Computed values

formula & system & theory & remark & result \\
\hline
gas-phase ion-pair formation e⁻ + ZnPh → Zn⁺ + Ph⁻ + e⁻ & - & B2GP-PLYP-D3(BJ)//ωB97X-D3(BJ) & not checked against measurements & thermodynamic energy threshold E$_{thr}$ at 0 K 9.34 eV \\
OH-terminated amorphous SiO$_2$ (4.1 OH nm⁻²) & etch step (*O)Si(OH)3 + HCOOH(g) → *OH + Si(OCHO)(OH)3(g) (HCOOH breaking the last Si-O back bond; once the site has reacted with 2 H2O), at the Si that starts bonded to O at 1.61, O at 1.61, O at 1.63 and O at 1.65 Å, whose 1.63 Å bond breaks, 1.45 nm² cell & HSE06-D3(BJ)//r2SCAN+rVV10 with a CCSD(T) cluster correction & not checked against measurements; one patch of a glass that a learned potential made; one site of one small amorphous model; the surface is metastable, as it has a lower form & pre-reaction adsorption energy (negative = favorable) -0.93 eV; ΔE$_{rxn}$ with reactants and products at infinite separation 0.85 eV; ΔE (separated reactants → adsorbed products) -0.42 eV; desorption energy E$_{des}$ of the volatile product 1.27 eV \\
amorphous In-Zn-O with In:Zn = 1:3 & O atom (of a hydroxyl; neighbours Zn at 2.08 Å (which has 4 O), Zn at 2.09 Å (4 O), In at 2.32 Å (5 O); H at 0.974 Å; 0.97 Å from the defect) at an O vacancy holding two H (charge +2; as one H on metal and a hydroxyl; the missing O was bonded to 3 In and 1 Zn; nearest metals Zn at 2.1 Å, In at 2.1 Å, In at 2.2 Å, In at 2.7 Å and Zn at 2.8 Å) & LAK ΔSCF on r2SCAN geometries & a learned potential made the glass; without the cell's charged background, about 0.2 eV higher per unit of positive charge & O 1s chemical shift in binding energy, referenced to the average of all O sites in the defect-free film 1.73 eV \\
p(2×1)-O/Mo(110) (0.5 ML, threefold hollow) & N atom (bonded to 2 C and Si) of intact adsorbed SiH3(NiPr2), coverage 0.89 per nm² & RPBE ΔSCF on r2SCAN+rVV10 geometries & not checked against measurements; at best metastable, as a reacted form is lower; the hole is probably overscreened in this small cell & N 1s binding energy shift relative to N bonded to 2 C and Si in gas-phase SiH$_3$(NiPr$_2$), with the work function of the adsorbate-free surface added -0.36 eV \\